Calculated properties

compound	space group	system	method	E$_{form}$ [eV atom⁻¹]
monoclinic Y₂ZrGeSe₆	No. 11	-	r²SCAN+rVV10	-1.56
Mn$_{2}$MoO$_{6}$	Cm	-	r²SCAN+U	-1.82
Sc$_{2}$MoN	P2$_{1}$/m	-	r²SCAN	-0.85
SrRhO$_{3}$	Pnma	-	GGA-PBEsol	-1.73
In$_{2}$MoO$_{6}$	C2/c	-	r²SCAN	-1.94
Rh(CO2)(CO3)	R32	-	r²SCAN+rVV10	-1.17
MgAl2S4	Pmmn	no spin	r²SCAN+rVV10	-1.37
ScIn$_{3}$O$_{3}$	P4/mmm	-	r²SCAN	-1.77
TiRu2	I4/mmm	-	r²SCAN	-0.28
CaCoCrWSe$_{6}$	P$\bar{1}$	-	r²SCAN	-0.86
CrZrSe$_{3}$F	C2/m	-	r²SCAN+rVV10	-1.73
Sr3Ni8B8	P-1	-	r²SCAN	-0.35
LiBe$_{3}$BO$_{5}$	Pmn2$_{1}$	-	r²SCAN	-2.80
SrBi$_{2}$NiSe$_{5}$	Pnma	-	r²SCAN	-0.79
WMo$_{2}$N$_{6}$	P1	-	r²SCAN	-0.35
Mg$_{6}$Ti$_{8}$N$_{7}$	P$\bar{3}$m1	-	GGA-PBEsol	-1.29
Ag$_{2}$CoGe$_{2}$Te$_{5}$	Cm	-	r²SCAN	-0.09
TiNi$_{3}$Sb$_{4}$	P3m1	-	r²SCAN+rVV10	-0.32
BiRhO$_{3}$	Fd$\bar{3}$m	-	r²SCAN	-1.02
Ga7B3	Fm-3	-	r²SCAN	0.16
NiAl$_{2}$O$_{3}$(O$_{2}$)	P2$_{1}$/c	-	r²SCAN+U	-2.40
YNiIr	Imma	-	r²SCAN	-0.67
HoOBr	R-3m	-	r²SCAN+rVV10	-3.30
AgHgBr$_{3}$	Cm	-	r²SCAN+rVV10	-0.47